DFT (r2SCAN) gives MgIr2Ga3 in Cmmm a ⟨V_Bader⟩(Mg) of 6.9 Å3, a ⟨V_Bader⟩(Ir) of 26.0 Å3 and a ⟨V_Bader⟩(Ga) of 15.9 Å3.